DFT results

Formula, Symmetry, Functional, Cell volume per atom [Å³ per atom]
W2Be3Si, P4_332, r2SCAN, 10.9
In7AsP6, Cmc2_1, r2SCAN+rVV10, 25.9
Sc5Ti2Al13, P4/mmm, r2SCAN, 17.3
La7Sc8ThO24, Pm, r2SCAN, 13.3